DFT results

* amorphous In-Ga mixed oxide with a molar In-to-Ga ratio of 1:1, In atom (with a share of the trapped electrons; neighbours O at 2.08, 2.14 and 2.16 Å; nearest metal In at 2.73 Å; 2.53 Å from the defect) at interstitial H (charge -1; as a hydroxyl; nearest metals Ga at 2.3 Å, In at 2.5 Å, In at 2.8 Å, In at 3.1 Å and In at 3.4 Å): r2SCAN (remark: a learned potential made the glass; metals trap two of the electrons, and in HSE06 such forms are almost never as stable as charge +1; includes a lasting rearrangement of the glass) s-electron gain inside the atomic sphere vs. the same atom with no defect 0.19
* α-cristobalite SiO2(101) with OSiMe3 and OH coverages of 2.4 and 2.4 nm⁻², C atom (in C2H4O; bonded to H, O and C, and to C of the surface) of reacted MeCHO (turned into C3H7O (with CH3 from the slab, on Si)), adsorbed at an areal density of 0.61/nm²: r2SCAN+rVV10 (remark: one of several forms of this termination; other products may be lower) internuclear distance of the carbon-hydrogen bond 1.10 Å, internuclear distance of the carbon-oxygen bond 1.44 Å, length of the C–C bond 1.52 Å, carbon–carbon bond length to the surface 1.51 Å, height h above the top non-H atom of the adsorbate-free slab 0.1 Å
* Sb_Ir in IrSi(011) (Si-terminated, site depth 0.8 Å), Sb relaxes to an off-site position, axes chosen so that b < a < c: rev-vdW-DF2 (remark: this method missed its lab check on pure metals; metastable, as the impurity lies lower away from the site) ΔE_sub (Sb from SbH3(g) − 3/2 H2(g), Ir to Ir(s)) -0.99 eV
* H/Si(110) (1 ML, one H on each top Si), Cl atom (in Cl2HMoO2; bonded to Mo; one of 2 alike) of reacted MoO2Cl2 (turned into Cl2HMoO2 (with H from the slab, on Si)), adsorbed at an areal density of 0.80/nm²: PBEsol ΔSCF on r2SCAN+rVV10 geometries (remark: its lab check passed, but had no case like this; other products may be lower; less sure, as electrons probably drifted into a level that the hole pulls down; a charge-transfer final state, so the main line may lie higher) chlorine 2p3/2 ionisation energy referred to the adsorbate-free surface's vacuum level after calibration against a single measured line 203.29 eV
* H-transfer step from adsorbed SiHCl3 to the Mo(321) surface, SiHCl3* → SiCl3* + H*: RPBE//rev-vdW-DF2 (remark: not checked against measurements) ΔE of reaction with adsorbates at infinite separation -0.96 eV
* wurtzite CdS in P63mc, Zr on Cd's site, with the pure elements as reservoirs: rev-vdW-DF2 with HSE06 band edges (remark: not checked against measurements) defect formation energy with E_F halfway between the VBM and CBM -1.88 eV, favoured charge state with the Fermi energy at the middle of the band gap 2 e
* the reaction RuOF4(g) + 2 CH3CH2OH(g) → Ru(s) + 2 CH3CHO(g) + 1/2 O2(g) + 4 HF(g): r2SCAN+rVV10//rev-vdW-DF2 (remark: this method missed its lab check, putting depositions too far uphill) reaction energy from total electronic energies -0.33 eV, thermodynamic driving force as ΔG of reaction at 200 °C, each gas at 1 bar -3.01 eV, thermodynamic driving force as ΔG of reaction at 300 °C, each gas at 1 bar -3.50 eV, thermodynamic driving force as ΔG of reaction at 400 °C, each gas at 1 bar -4.00 eV
* Al(N(CH3)2)3(ad) + NiCl2(ad) → Al(N(CH3)2)3Cl(ad) + NiCl(ad) on NiAl(110) (Al/Ni-terminated): r2SCAN+rVV10//rev-vdW-DF2 (remark: this method puts whole depositions too far uphill) ΔE of reaction with adsorbates at infinite separation 0.38 eV
* gaseous TaF5(NHMe2), name: (dimethylamine)pentafluorotantalum: binary-encounter-Bethe (BEB) theory on Hartree-Fock orbitals with an ωB97M-V threshold (remark: not checked against measurements; Hartree-Fock's electronic state may differ from DFT's) maximum total ionisation cross section by electron impact 14.6 Å², E(σ_max) for electron-impact ionization 106 eV
* an adlayer of Me-amd on Al/Sc-terminated Al3Sc(111), 2.03 nm² cell, Me-amd: N,N'-dimethylacetamidinate: r2SCAN+rVV10//rev-vdW-DF2 (remark: not checked against measurements; a forced packing, past saturation) coverage-dependent average formation energy per adsorbate, θ = 4.4 nm⁻², relative to CH4, NH3 and H2 in the gas phase 4.52 eV
* ZrO2:Mg (Pca2₁, 3.12% cation-site substitution, 1.56% of O sites vacant for charge balance), (111) film, 0% biaxial strain, Zr31MgO63 SQS cell, homogeneous polarization switching via Pbcm with O crossing the cation planes: PBEsol (remark: the same calculation in r2SCAN+rVV10 missed its lab check; real films switch at far lower fields) intrinsic E_c from the steepest slope of the path (forward) 14.7 MV/cm, backward-switching intrinsic E_c, from the steepest gradient of the energy–polarization path 14.1 MV/cm
* Gd-Ta co-doped m-HfO2 (P21/c), 6.25 cat% Gd and 6.25 cat% Ta, σ = 0, single SQS configuration, Hf28Gd2Ta2O64: HSE06 tr(ε^S)/3 (static, relative) 17.8, lowest principal low-frequency permittivity at constant strain, electronic plus ionic 14.8, intermediate principal component of the static permittivity tensor (clamped) 18.4, largest principal static dielectric constant at fixed strain 20.2
* isolated neutral C–Sn atom pair, lowest state found, E(AB) − E(A) − E(B): scalar-relativistic ωB97M-V (remark: not checked against measurements) interaction energy at a separation of 0.15 Å 9862.0 eV, interaction energy at a separation of 0.2 Å 5776.8 eV, interaction energy at a separation of 0.25 Å 3608.1 eV, interaction energy at a separation of 0.3 Å 2365.4 eV, interaction energy at a separation of 0.35 Å 1627.8 eV, interaction energy at a separation of 0.4 Å 1168.9 eV
* iridium in Fm-3m, native Ir interstitial, (Ir-Ir)_Ir dumbbell interstitial, ~⟨100⟩ orientation: r2SCAN ΔV_rel, 108-site supercell 29.3 Å^3, vibrational entropy of formation 18.7 k_B, QTAIM charge of the Ir interstitial atom -0.03 e
* SiHF* dissociation to SiH* + F* on the CoSi(100) surface exposing both Co and Si: RPBE//rev-vdW-DF2 (remark: not checked against measurements) ΔE of reaction with adsorbates at infinite separation 0.31 eV
* amorphous indium gallium zinc oxide (In:Ga:Zn = 5:1:3 in atomic ratio) with interstitial hydrogen, number of atoms: 168, sample index: 5, Fermi level: CBM, reference: ½H2: HSE06 (relaxed in HSE06) (remark: a learned potential made the glass; the activation energy is too high, to judge by measurements) E_f + E_m (lowest formation energy, long-range migration barrier), q = +1 0.02 eV
* the third transition state in the aqueous cleavage of the Si-N bond of Si(OH)3-NHCH3 (a cluster model of SiCN) by water (helped by H3PO4), 3 further explicit waters, etchant at 1 mol/L, associative path; at this point: Si-N breaks: B3LYP-D4/C-PCM distance between the central Si and the leaving N 2.765 Å, unsigned wavenumber of the imaginary mode 60 cm^-1
* second intermediate for Si-N bond breaking in Si3N4 wet etching by aqueous H3PO4 (cluster model Si(NHSiH3)(NH2)2-NH2), 3 further explicit waters, etchant at 1 mol/L, associative path; at this point: adduct: B3LYP-D4/C-PCM distance between the central Si and the leaving N 1.961 Å, length of the new Si-O bond 1.673 Å, angle subtended at the central atom by the added group and the leaving group 91 °
* amorphous phase of In-Ga-Zn-O with 4:1:1 cation stoichiometry, O atom (bonded to 1 In, 1 Ga and 1 Zn; 2.40 Å from the defect) at interstitial H (charge -1; as H on metal; nearest metals Zn at 1.7 Å, Ga at 1.7 Å, Zn at 2.3 Å, Zn at 2.7 Å and Ga at 3.1 Å): r2SCAN (remark: not checked against measurements; a learned potential made the glass; usually not the lowest form at this charge; without the cell's charged background, about 0.2 eV higher per unit of positive charge; with the core hole its sign may differ) O 1s binding energy shift without final-state effects, relative to the O average in the defect-free film -0.24 eV, initial-state oxygen 1s core-electron binding energy minus that of the same atom without the defect -0.39 eV
* intermediate of the gas-phase reaction Ru(C2H5)Cp(CO)2 + cyclo[CH2SiH2CH2SiH2] → Ru(CH2SiH2CH2SiH2CH2CH3)Cp(CO)2, singlet, whose only reacting bonds are the old Ru-C and the new Ru-C; second reactant: a molecular model of a carbosilane ring of two Si; surface modeled: a low-k organosilicate: ωB97X-D3(BJ) S − ΣS(free reactants) at 298 K, 1 bar -194.5 J/(mol K), bond length d_Ru–Si of the additional bond between the two reacting species 2.45 Å, order of the additional ruthenium-silicon bond between the two reacting species from Mayer analysis 0.65, Hirshfeld partial charge summed over the first reactant's atoms 0.27 e
* one adsorbed Ag atom on an Pd(111) substrate: transition-state theory on PBEsol (remark: the same calculation in r2SCAN+rVV10 missed its lab check on barriers; only a scale, as the barrier is under 3 kT) single-path hopping rate in the most favourable direction at 100 °C 8e+10 s⁻¹, single-path hopping rate in the most favourable direction at 250 °C 1.8e+11 s⁻¹, single-path hopping rate in the most favourable direction at 400 °C 2.9e+11 s⁻¹
* amorphous HfO2 film surface with an areal OH density of 6.7/nm², reaction [C4H9O3P]H* + Hf(MeCp)2Me(OMe) → [C4H9O3P]Hf(MeCp)2(OMe)* + CH4 (Hf(MeCp)2Me(OMe) = methoxo(methyl)bis(methylcyclopentadienyl)hafnium) at a full inhibitor layer of butylphosphonic acid (bound by BuPO3H2 + OH* → PC4H10O3* + H2O; 3.3 per nm²), less one molecule per cell,, A = 1.19 nm² per cell: r2SCAN+rVV10 (remark: an unconfirmed saddle; one patch of a glass that a learned potential made) Bader atomic charge of the O atom taking part in the reaction, at the transition state -1.49 e, Bader atomic charge of the H atom taking part in the reaction, at the transition state 0.48 e, Bader atomic charge of the Hf atom taking part in the reaction, at the transition state 2.29 e, Bader atomic charge of the C atom taking part in the reaction, at the transition state -0.50 e
* MnP-type palladium monogermanide, structure optimized with r2SCAN, axes chosen so that c > a > b: r2SCAN + spin-orbit coupling + Boltzmann transport with a constant mean free path (remark: the same calculation in r2SCAN missed its lab check) Hall carrier concentration n_H at 295 K (from the magnitude of the mean R_H) 5.29 ×10²² cm⁻³, Hall mobility per nm of mean free path at 295 K 0.769 cm²/Vs
* GaN in F-43m, Sn on Ga's site at the intrinsic stacking fault on (111), charge +1: r2SCAN (remark: not checked against measurements) dopant segregation energy at the site closest to the fault plane, taken from the side of the polar fault with the lower dopant energy, negative values meaning segregation is favored 0.070 eV, dopant segregation energy at the most favorable site near the fault, taken from the side of the polar fault with the lower dopant energy, negative values meaning segregation is favored -0.007 eV
* Pt_Nb in NbSi2(10-12) (Si-terminated, site depth 4.1 Å): rev-vdW-DF2 (remark: this method missed its lab check on pure metals) E_f(Pt_Nb) with respect to solid Pt and Nb 1.48 eV
* amorphous Al2O3 with 7.2 F per nm², C atom (bonded to 3 H and N; one of 6 alike) of intact adsorbed SiH(NMe2)3, coverage 0.90 per nm²: r2SCAN+rVV10 (remark: one small patch, and a learned potential made the glass; the surface is metastable, as it has a lower form) minimum bond distance r_min(C–H) 1.09 Å, largest bond length d(C–H) 1.10 Å, internuclear distance of the carbon-nitrogen bond 1.46 Å, height h above the top non-H atom of the adsorbate-free slab 1.0 Å
* IGZO in R3m, substitutional La impurity at the Ga site, ordered host, 1×10²⁰ defects per cm³ in charge state 0: HSE06 (partly with r2SCAN force constants) + T-matrix and Boltzmann transport (remark: the same calculation in r2SCAN missed its lab check; the real, disordered material conducts heat much less well) average phonon-defect relaxation rate 1/τ at 0.5 THz, force-constant change only 0.012 ns⁻¹, average phonon-defect relaxation rate 1/τ at 1 THz, force-constant change only 0.22 ns⁻¹, average phonon-defect relaxation rate 1/τ at 1.5 THz, force-constant change only 1.6 ns⁻¹, average phonon-defect relaxation rate 1/τ at 2 THz, force-constant change only 39 ns⁻¹, average phonon-defect relaxation rate 1/τ at 3 THz, force-constant change only 66 ns⁻¹, average phonon-defect relaxation rate 1/τ at 4 THz, force-constant change only 53 ns⁻¹
* amorphous In-Zn oxide (In:Zn = 1:1), In atom (bonded to 6 O; 3.39 Å from the defect) at an O vacancy holding two H (charge 0; as two H on metals; the missing O was bonded to 4 In; nearest metals In at 2.1 Å, In at 2.1 Å, In at 2.3 Å, In at 2.5 Å and In at 3.5 Å): r2SCAN (remark: such values missed their lab check, which had only other elements; a learned potential made the glass; includes a lasting rearrangement of the glass) ¹¹⁵In quadrupolar coupling constant C_Q -260 MHz, η (EFG) 0.47
* reaction Zr(Cp)* + H* → Zr* + CpH* on Si-terminated ZrSi2(021) (axes c < a < b): rev-vdW-DF2 (remark: this method missed its lab check; only an estimate, as no saddle converged) E_TS − E_IS, with the reactants adsorbed separately as the initial state 3.51 eV
* nickel disilicide in Fm-3m, randomly distributed C interstitials, concentration of 12.1 per 100 host sites: r2SCAN on PBEsol geometries (remark: the lattice partly rebuilt itself on relaxing; a cell changed shape, which a film might not allow) approximate relative contribution of nickel to the PDOS at E_F 64 %, approximate relative contribution of silicon to the PDOS at E_F 29 %, approximate relative contribution of carbon to the PDOS at E_F 6 %
* ZrO2:Er (Pca2₁, 6.25% cation-site substitution, 1.56% of O sites vacant for charge balance), (001) film, ε_xx = ε_yy = +2%, single SQS cell (Zr30Er2O63): r2SCAN (remark: not checked against measurements; 4f levels left out) calculated band gap (counting any defect levels) 3.80 eV
* vapor-phase YO(OH) splitting into neutral YO and OH fragments: B2GP-PLYP-D3(BJ)//ωB97X-D3(BJ) (remark: not checked against measurements) bond cleavage energy at 0 K 4.54 eV